First-principles data

| compound | space group | system | functional | remark | result |
|---|---|---|---|---|---|
| zinc-blende indium(III) phosphide | #216 | nearest-neighbor N_P–V_In pair, charge -2, spin 1/2, about Cs symmetry, nucleus: P with 3 In at 2.52 to 2.53 Å, 3.99 Å from the atom with the most spin, mean of 2 alike | DFT-HSE06 | - | Voronoi atomic spin population ρ 0.021 electrons; site-projected net spin of s character (PAW sphere) 0.004 electrons; N_p↑ − N_p↓ in the atom's PAW sphere 0.009 electrons |
| Ta5N6 | P63/mcm | C migration by the interstitial mechanism, at rest C takes a site of N and pushes that atom out | DFT-r2SCAN | not checked against measurements; the real crystal is probably full of vacancies, unlike this ideal one | E_m (3D diffusion, without ZPE) 3.59 eV; migration energy for three-dimensional diffusion including zero-point energy 3.56 eV |
| Eu-doped antipolar orthorhombic Pbca HfO2 with 6.25% Eu on the cation sites and 1.56% charge-compensating O vacancies on the O sites | - | stress-free, one quasi-random Hf30Eu2O63 cell | r2SCAN+rVV10 | not checked against measurements | shortest cell edge in the pseudocubic setting 5.029 Å; intermediate pseudo-cubic cell parameter 5.077 Å; pseudocubic long-axis length 5.240 Å |
| dissociation of adsorbed CH2CHCH2O into adsorbed CH2CHCH2 and O on Ni(111) | - | - | RPBE//rev-vdW-DF2 | not checked against measurements | reaction energy at infinite separation of the adsorbed species -0.55 eV |
| HfO2 (amorphous, surface OH: 6.7 nm⁻²) | - | band of the skeletal bend at Hf bonded to six O (mixed with the skeletal bend at Hf bonded to Cl and six O; antisymmetric Hf-O stretch of OH bonded to two Hf; one mode per cell) at the reacting site after the step O-H* + O-HfCl3* → (O)2HfCl2* + HCl (earlier: HfCl4 binds at O-H and loses Cl as HCl), 1.2 nm² cell | r2SCAN+rVV10 | one small patch, and a learned potential made the glass; the product may have lower forms; less sure, as it couples to atoms that were held | proportion of the band due to the named motion 24 % |
| cubic BAs | F-43m | Sb on B's site, net spin 1 μB at charge +1 and 0 μB at charge 0 | DD-r2SCAN | such values missed their lab check | E_em^vert (e⁻ capture, initial q = +1) 0.41 eV; vertical optical transition energy for electron ionization at q = 0 0.77 eV; classical (Franck-Condon) emission energy for radiative hole capture at charge 0 1.11 eV; Franck-Condon photoionization energy for hole release from charge +1 1.47 eV |
| hydroxylated anatase TiO2(001), with 4.7 terminal OH per nm² | - | reaction O-H* + SiH3(NiPr2) → O-SiH3* + HNiPr2 (first ligand exchange), 1.28 nm² cell | RPBE//r2SCAN+rVV10 | r2SCAN+rVV10 missed its lab check on barriers; a barrierless path may exist; a higher saddle may lie on the way; the saddle covers only a later part of the step; the saddle covers only part of the step | E_a,rev (from adsorbed products) 0.42 eV |
| rock-salt TaC | Fm-3m | Cu on Ta's site next to a vacancy of Ta, in the lowest form on its migration path | DFT-r2SCAN | a rival form or path lies close; not checked against measurements | relaxation volume -2.7 Å^3 |